We ran DFT (PBEsol) on the (010) surface of Pd5Au4Ag2 [P-1] (9.6 Å film) and found that its electronic density of states near the Fermi level (within about 0.2 eV) is 0.753 states/eV per atom.
When neutral Ni on the B site in LaNi<sub>3</sub>GaB [No. 162] (36-atom host supercell) is calculated with hybrid DFT (HSE06), the electronic density of states near the Fermi level (within about 0.4 eV) is 0.445 states/eV per atom.
We ran DFT (PBEsol) on the (110) Al<sub>2</sub>CO surface [No. 122] (7.8 Å thick film) and found that its computed band-gap energy is 1.01 eV.
When Sc<sub>2</sub>TaNbPd<sub>12</sub> [No. 139] is calculated with SevenNet-0 (machine-learned potential), the G<sub>H</sub> is 43.02 GPa, the modulus of elasticity (Hill average) is 118.5 GPa, the largest normal-mode wavenumber at the simulation cell's Brillouin-zone center is 191.6 cm⁻¹, the ΔH<sub>mix</sub> relative to ScNbPd<sub>6</sub> (P4/mmm) and ScTaPd<sub>6</sub> (P4/mmm) is -0.887 meV atom⁻¹, the Poisson's ratio (Hill) is 0.377 and the polycrystalline longitudinal sound velocity is 4.497 km s⁻¹.
When La<sub>2</sub>Pd<sub>6</sub>P [No. 166] is calculated with OFR2 (remark: doubtful: it includes the strain energy of another functional's geometry), the enthalpy of formation is -0.85 eV atom⁻¹.
When a neutral native Al interstitial in MgAl<sub>2</sub>Se<sub>4</sub> [No. 82] (35 atoms per supercell, pure elements as reference) is calculated with DFT (r2SCAN), the ΔE<sub>f</sub> is 3.38 eV.
When SrCaRuH<sub>6</sub> [No. 216] is calculated with hybrid DFT (HSE06), the θ<sub>D</sub> from elastic constants is 463.0 K.
We ran PET-OMat-S (machine-learned potential) on a Fe atom occupying a Ru lattice site in TaRuP [No. 62] (sublattice concentration 1/8) and found that its substitutional energy is -0.05 eV.